First-principles data

scalar-relativistic r²SCAN gives a pair of neutral Ge and Ag atoms in vacuum (lowest state found, V(r)/(Z_1Z_2e²/4πε_0r)) (remark: not checked against measurements) a screening function at r = 0.7 Å of 0.0225, a screening function at r = 0.8 Å of 0.0158, a screening function at r = 0.9 Å of 0.0112, a screening function at r = 1 Å of 0.00781, a screening function at r = 1.1 Å of 0.00530 and a screening function at r = 1.2 Å of 0.00357.

scalar-relativistic r²SCAN predicts that a pair of neutral Si and Te atoms in vacuum (lowest state found, V(r)/(Z_1Z_2e²/4πε_0r)) (remark: not checked against measurements) has a screening function at r = 0.6 Å of 0.0462, a screening function at r = 0.7 Å of 0.0329, a screening function at r = 0.8 Å of 0.0230, a screening function at r = 0.9 Å of 0.0162, a screening function at r = 1 Å of 0.0117 and a screening function at r = 1.1 Å of 0.00864.

scalar-relativistic r²SCAN predicts that a pair of neutral Cu and W atoms in vacuum (lowest state found, V(r)/(Z_1Z_2e²/4πε_0r)) (remark: not checked against measurements; lacks spin-orbit coupling, which matters here) has a screening function at r = 1.6 Å of 0.000362, a screening function at r = 1.8 Å of 8.08e-05, a screening function at r = 2 Å of -6.15e-05 and a screening function at r = 2.2 Å of -0.000129.

scalar-relativistic r²SCAN gives a pair of neutral Sb and Re atoms in vacuum (lowest state found, V(r)/(Z_1Z_2e²/4πε_0r)) (remark: not checked against measurements; lacks spin-orbit coupling, which matters here) a screening function at r = 1.8 Å of 0.000243, a screening function at r = 2 Å of 3.51e-05, a screening function at r = 2.2 Å of -5.77e-05 and a screening function at r = 2.4 Å of -9.09e-05.

scalar-relativistic r²SCAN predicts that a pair of neutral Rb and Os atoms in vacuum (lowest state found, V(r)/(Z_1Z_2e²/4πε_0r)) (remark: not checked against measurements) has a screening function at r = 0.35 Å of 0.0825, a screening function at r = 0.4 Å of 0.0648, a screening function at r = 0.45 Å of 0.0514, a screening function at r = 0.5 Å of 0.0406, a screening function at r = 0.6 Å of 0.0256 and a screening function at r = 0.7 Å of 0.0171.

scalar-relativistic r²SCAN predicts that a pair of neutral Cr and Sb atoms in vacuum (lowest state found, V(r)/(Z_1Z_2e²/4πε_0r)) (remark: not checked against measurements) has a screening function at r = 1.3 Å of 0.00351, a screening function at r = 1.4 Å of 0.00248, a screening function at r = 1.5 Å of 0.00173, a screening function at r = 1.6 Å of 0.00119, a screening function at r = 1.8 Å of 0.000464 and a screening function at r = 2 Å of 7.24e-05.

scalar-relativistic r²SCAN gives a pair of neutral Mg and K atoms in vacuum (lowest state found, V(r)/(Z_1Z_2e²/4πε_0r)) (remark: not checked against measurements) a screening function at r = 0.9 Å of 0.0277, a screening function at r = 1 Å of 0.0222, a screening function at r = 1.1 Å of 0.0173, a screening function at r = 1.2 Å of 0.0132, a screening function at r = 1.3 Å of 0.0100 and a screening function at r = 1.4 Å of 0.00765.

scalar-relativistic r²SCAN gives a pair of neutral H and Xe atoms in vacuum (lowest state found, V(r)/(Z_1Z_2e²/4πε_0r)) (remark: not checked against measurements) a screening function at r = 0.6 Å of 0.0665, a screening function at r = 0.7 Å of 0.0494, a screening function at r = 0.8 Å of 0.0365, a screening function at r = 0.9 Å of 0.0268, a screening function at r = 1 Å of 0.0199 and a screening function at r = 1.1 Å of 0.0149.

scalar-relativistic r²SCAN predicts that an isolated pair of neutral F and Zr atoms (lowest electronic state found, the interaction energy over the bare nuclei's repulsion) (remark: not checked against measurements) has a screening function at r = 0.15 Å of 0.341, a screening function at r = 0.2 Å of 0.267, a screening function at r = 0.25 Å of 0.210, a screening function at r = 0.3 Å of 0.165, a screening function at r = 0.35 Å of 0.131 and a screening function at r = 0.4 Å of 0.106.

scalar-relativistic r²SCAN predicts that a pair of neutral Xe and Lu atoms in vacuum (lowest state found, V(r)/(Z_1Z_2e²/4πε_0r)) (remark: not checked against measurements) has a screening function at r = 2.6 Å of 5.65e-05, a screening function at r = 2.8 Å of 3.2e-05, a screening function at r = 3 Å of 1.82e-05, a screening function at r = 3.25 Å of 8.81e-06, a screening function at r = 3.5 Å of 3.88e-06 and a screening function at r = 3.75 Å of 1.19e-06.

scalar-relativistic r²SCAN predicts that a pair of neutral Be and Sc atoms in vacuum (lowest state found, V(r)/(Z_1Z_2e²/4πε_0r)) (remark: not checked against measurements) has a screening function at r = 1.3 Å of 0.00743, a screening function at r = 1.4 Å of 0.00576, a screening function at r = 1.5 Å of 0.00446, a screening function at r = 1.6 Å of 0.00337, a screening function at r = 1.8 Å of 0.00149 and a screening function at r = 2 Å of -0.000261.

scalar-relativistic r²SCAN predicts that a pair of neutral Be and Al atoms in vacuum (lowest state found, V(r)/(Z_1Z_2e²/4πε_0r)) (remark: not checked against measurements) has a screening function at r = 0.05 Å of 0.717, a screening function at r = 0.07 Å of 0.643, a screening function at r = 0.1 Å of 0.549, a screening function at r = 0.125 Å of 0.483, a screening function at r = 0.15 Å of 0.428 and a screening function at r = 0.2 Å of 0.343.

scalar-relativistic r²SCAN gives an isolated pair of neutral Ca and Pb atoms (lowest electronic state found, the interaction energy over the bare nuclei's repulsion) (remark: not checked against measurements; lacks spin-orbit coupling, which matters here) a screening function at r = 1 Å of 0.00816, a screening function at r = 1.1 Å of 0.00607, a screening function at r = 1.2 Å of 0.00453, a screening function at r = 1.3 Å of 0.00338, a screening function at r = 1.4 Å of 0.00251 and a screening function at r = 1.5 Å of 0.00186.

scalar-relativistic r²SCAN predicts that a pair of neutral Fe and W atoms in vacuum (lowest state found, V(r)/(Z_1Z_2e²/4πε_0r)) (remark: not checked against measurements; lacks spin-orbit coupling, which matters here) has a screening function at r = 1 Å of 0.00447, a screening function at r = 1.1 Å of 0.00284, a screening function at r = 1.2 Å of 0.00175, a screening function at r = 1.3 Å of 0.00102, a screening function at r = 1.4 Å of 0.000552 and a screening function at r = 1.5 Å of 0.000260.

scalar-relativistic r²SCAN predicts that a pair of neutral Te and Au atoms in vacuum (lowest state found, V(r)/(Z_1Z_2e²/4πε_0r)) (remark: not checked against measurements) has a screening function at r = 1.5 Å of 0.000892, a screening function at r = 1.6 Å of 0.000580, a screening function at r = 1.8 Å of 0.000203, a screening function at r = 2 Å of 1.54e-05, a screening function at r = 2.2 Å of -7.11e-05 and a screening function at r = 2.4 Å of -0.000104.

scalar-relativistic r²SCAN gives a pair of neutral Rh and Ba atoms in vacuum (lowest state found, V(r)/(Z_1Z_2e²/4πε_0r)) (remark: not checked against measurements) a screening function at r = 1.4 Å of 0.00139, a screening function at r = 1.5 Å of 0.000846, a screening function at r = 1.6 Å of 0.000465, a screening function at r = 1.8 Å of 2.16e-05, a screening function at r = 2 Å of -0.000168 and a screening function at r = 2.2 Å of -0.000228.

scalar-relativistic r²SCAN gives an isolated pair of neutral Ne and I atoms (lowest electronic state found, the interaction energy over the bare nuclei's repulsion) (remark: not checked against measurements) a screening function at r = 1.8 Å of 0.00100, a screening function at r = 2 Å of 0.000555, a screening function at r = 2.2 Å of 0.000295, a screening function at r = 2.4 Å of 0.000148, a screening function at r = 2.6 Å of 6.94e-05 and a screening function at r = 2.8 Å of 2.83e-05.

scalar-relativistic r²SCAN predicts that an isolated neutral Pd–Pd atom pair (lowest state found, V(r)/(Z_1Z_2e²/4πε_0r)) (remark: not checked against measurements) has a screening function at r = 0.8 Å of 0.0150, a screening function at r = 0.9 Å of 0.0101, a screening function at r = 1 Å of 0.00696, a screening function at r = 1.1 Å of 0.00489, a screening function at r = 1.2 Å of 0.00341 and a screening function at r = 1.3 Å of 0.00236.

scalar-relativistic r²SCAN predicts that an isolated pair of neutral Ga and Nb atoms (lowest electronic state found, the interaction energy over the bare nuclei's repulsion) (remark: not checked against measurements) has a screening function at r = 2.2 Å of -0.000171 and a screening function at r = 2.4 Å of -0.000269.

scalar-relativistic r²SCAN gives an isolated pair of neutral Na and Ar atoms (lowest electronic state found, the interaction energy over the bare nuclei's repulsion) (remark: not checked against measurements) a screening function at r = 2.6 Å of 0.000210, a screening function at r = 2.8 Å of 0.000141, a screening function at r = 3 Å of 0.000100 and a screening function at r = 3.25 Å of 6.57e-05.

scalar-relativistic r²SCAN gives an isolated pair of neutral Ti and Bi atoms (lowest electronic state found, the interaction energy over the bare nuclei's repulsion) (remark: not checked against measurements) a screening function at r = 0.7 Å of 0.0209, a screening function at r = 0.8 Å of 0.0145, a screening function at r = 0.9 Å of 0.0104 and a screening function at r = 1 Å of 0.00761.

scalar-relativistic r²SCAN predicts that a pair of neutral Al and Ta atoms in vacuum (lowest state found, V(r)/(Z_1Z_2e²/4πε_0r)) (remark: not checked against measurements; lacks spin-orbit coupling, which matters here) has a screening function at r = 0.9 Å of 0.0116, a screening function at r = 1 Å of 0.00836, a screening function at r = 1.1 Å of 0.00593, a screening function at r = 1.2 Å of 0.00419, a screening function at r = 1.3 Å of 0.00294 and a screening function at r = 1.4 Å of 0.00206.

scalar-relativistic r²SCAN gives a pair of neutral Na and In atoms in vacuum (lowest state found, V(r)/(Z_1Z_2e²/4πε_0r)) (remark: not checked against measurements) a screening function at r = 1.1 Å of 0.00872, a screening function at r = 1.2 Å of 0.00614, a screening function at r = 1.3 Å of 0.00438, a screening function at r = 1.4 Å of 0.00318, a screening function at r = 1.5 Å of 0.00234 and a screening function at r = 1.6 Å of 0.00175.

scalar-relativistic r²SCAN gives a pair of neutral Mn and Pb atoms in vacuum (lowest state found, V(r)/(Z_1Z_2e²/4πε_0r)) (remark: not checked against measurements) a screening function at r = 0.35 Å of 0.0881, a screening function at r = 0.4 Å of 0.0687, a screening function at r = 0.45 Å of 0.0546, a screening function at r = 0.5 Å of 0.0441, a screening function at r = 0.6 Å of 0.0287 and a screening function at r = 0.7 Å of 0.0188.